Calculated properties

Formula & System & Functional & Remark & Effective coordination number in cation layer 1 (counted from the surface, mean of both faces) & Effective coordination number in cation layer 2 (counted from the surface, mean of both faces) & Effective coordination number in cation layer 3 (counted from the surface, mean of both faces) \\
\hline
free-standing (001) slab of antipolar orthorhombic (Pbca) Hf0.5Zr0.5O2 with 6 cation layers & indices based on a 10.0 × 5.2 × 5.1 Å unit cell, alternating Hf/Zr layers, 2 substitution(s) of 2 F for one O per 53 Å² on each side & r2SCAN+rVV10 & not checked against measurements & 5.5 & 6.8 & 6.8 \\